First-principles data

With HSEsol, we obtain for AlCZr2 (R-3m) (in the Zr2GaC lattice) a theoretical band gap of 0.00 eV. Calculations on NO2 (Im-3) (P = 4 GPa) with rVV10 yield a theoretical band gap of 2.54 eV. With HSE06 hybrid DFT, we obtain for Fe2Pd3Au (P4/mmm) a theoretical band gap of 0.00 eV. Calculations on Cd3MgS3Se (P3m1) (P = 1 GPa) with HSE03 yield a theoretical band gap of 1.85 eV. Calculations on Al6CoPd4Ru (I4/mmm) with WC yield a theoretical band gap of 0.00 eV. With r2SCAN meta-GGA, we obtain for As2Mg3PRbZn (Pmm2) a theoretical band gap of 1.50 eV. With HISS, we obtain for C2NbSiTa2 (I4mm) a theoretical band gap of 0.00 eV. Calculations on ScGaCO (R-3m) with MS0 yield a theoretical band gap of 0.93 eV. With HSEsol, we obtain for AlGa2P2Sb (I-4m2) (P = 3 GPa) a theoretical band gap of 1.27 eV. Calculations on K2Sb2SSe3 (P1) with HSE06 hybrid DFT yield a theoretical band gap of 2.01 eV. Calculations on ReSi (P213) with HSE12s yield a theoretical band gap of 0.00 eV. In the lab, it shows a band gap of 0 eV (FeSi type, a metal, no gap). With WC, we obtain for SSe2Sn4Te (Cmmm) a theoretical band gap of 0.00 eV. Calculations on A15 GeTa3 with r2SCAN meta-GGA yield a theoretical band gap of 0.00 eV. Experimentally, GeTa3 (Pm-3n) has a band gap of 0 eV (A15 (Cr3Si type), a metal, no gap). Calculations on MoWSe2Te2 (P-6m2) with DFT (PBEsol) yield a theoretical band gap of 0.40 eV. With r2SCAN meta-GGA, we obtain for SSe7WZr3 (Pm) (in the Mo3WSSe7 lattice) a theoretical band gap of 0.00 eV. With rVV10, we obtain for C3IN (P21/m) (P = 3 GPa) a theoretical band gap of 2.25 eV.